Calculated properties

formula, symmetry, system, expt., functional, remark, heat of formation [eV/atom]
PbHgTe2, -, 2D form, -, MACE-MPA-0+D3(BJ) (machine-learned potential), -, 0.08
ScAlN2, C2/m, -, -, GGA-PBE, doubtful: it includes the strain energy of another functional's geometry, -1.43
BaAl2PbSi, P3m1, -, -, GGA-PBE, -, -0.15
HfSeTe, -, 2D form, -, PBE+D3(BJ), -, -0.95
EuSrAg2As2, P-3m1, -, -, GGA-PBEsol, -, -0.81
Ta4MoWCo2, P4/nmm, 2 + 2 superlattice, -, MACE-MPA-0 (machine-learned potential), -, -0.11
CsK3Cd2Hg2Sb4, Pm, 1/1 superlattice, -, PET-MAD-S 1.6+D3(BJ) (machine-learned potential), -, -0.48
VSnSe2S2, Pm, 1/1 superlattice, -, PBE+D3(BJ), -, -0.54
Bi2Se2Te, -, 2D form, -, vdW-DF-cx, -, -0.25
WMoP2Sb2, Cm, -, -, GGA-PBEsol, -, -0.14
CoRh, P4/nmm, 4/4 superlattice, -, PET-OMat-S (machine-learned potential), -, 0.05
TaWMo, Fmm2, -, -, GGA-PBE, doubtful: it includes the strain energy of another functional's geometry, -0.05
In3GaSe2S2, P3m1, -, -, SCAN, doubtful: it includes the strain energy of another functional's geometry, -0.67
PdPtSi2, P21/m, 1 + 1 superlattice, -, GGA-PBE, doubtful: it includes the strain energy of another functional's geometry, -0.60
La4BiSbO4, P4/mmm, 1 + 1 superlattice, -, r²SCAN, -, -2.99
WSSe, Cm, -, -, PBE+D3(BJ), -, -0.75
Fe6NiPt, P4/mmm, 1 + 1 superlattice, -, GGA-PBEsol, -, 0.01
RuFe2, Fmmm, -, -, RPBE, doubtful: it includes the strain energy of another functional's geometry, 0.14
chalcopyrite CuGaSe2, I-42d, -, formation enthalpy -0.8203 eV/atom, PET-OMAD-S (machine-learned potential), -, -0.45
SnSiO4, Pmn21, -, -, GGA-PBE, doubtful: it includes the strain energy of another functional's geometry, -1.95
Cd4S2TeSe, P-4m2, 1/1 superlattice, -, GGA-PBEsol, -, -0.52
ZrTiSe2S2, P-3m1, 2 + 2 superlattice, -, PBE+D3(BJ), -, -1.39
wurtzite InSb, -, -, "InSb (zincblende, F-43m): formation enthalpy -29.3 kJ/mol (298 K)", SCAN, doubtful: it includes the strain energy of another functional's geometry, -0.17
AlInGa2Sb4, P222, 1/1 superlattice, -, PET-OMat-S (machine-learned potential), -, 0.04